DFT results

An N atom (bonded to 2 C and Si, and to Si of the surface) of intact adsorbed trimethyl(pyrrolidino)silane on dried non-crystalline SiO₂ with strained, surface-exposed Si and free OH at an areal density of 1.4 nm⁻² (coverage 0.69 per nm²) was studied in PBEsol ΔSCF on r²SCAN+rVV10 geometries (remark: its lab check passed, but had no case like this; one small patch, and a learned potential made the glass; the surface is metastable, as it has a lower form), where its N 1s core ionization energy (relative to the vacuum level of the surface with no adsorbate, calibrated using one experimental peak) equals 406.00 eV.

Within HSE06 ΔSCF on r²SCAN+rVV10 geometries, a surface N atom (bonded to 3 Si; 0.4 Å below the surface's top heavy atom; one of 12 alike) of pristine β-Si₃N₄(101̄0) (remark: its lab check passed, but had no case like this) is found to have an E_B(N 1s) (E_vac = 0, calibrated to one experimental line) of 404.02 eV and a N 1s CLS relative to the substrate component of 0.43 eV.

Within r²SCAN ΔSCF on r²SCAN+rVV10 geometries, an N atom (in C9H24HfN3; bonded to 2 C and Hf, and to Hf of the surface; one of 2 alike) of the adsorbed product of the step Hf(NEtMe)4 → Hf(NEtMe)3* + NEtMe* on bare monoclinic-phase HfO₂ (1̄11) substrate (coverage 0.76 per nm²) (remark: its lab check passed, but had no case like this; the product may have lower forms) is found to have a N 1s core ionization energy (relative to the vacuum level of the surface with no adsorbate, calibrated using one experimental peak) of 403.28 eV.

Within HSE06 ΔSCF on r²SCAN+rVV10 geometries, an N atom (in C6H16NSi; bonded to 2 C and Si, and to Ga of the surface) of reacted SiH3(NiPr2) (split into C6H16NSi (on Ga and O) and H (on Zn)) on bare amorphous InGaZnO4 (coverage 0.86 per nm²) (remark: its lab check passed, but had no case like this; one small patch, and a learned potential made the glass; other products may be lower) is found to have a N 1s core ionization energy (relative to the vacuum level of the surface with no adsorbate, calibrated using one experimental peak) of 405.80 eV.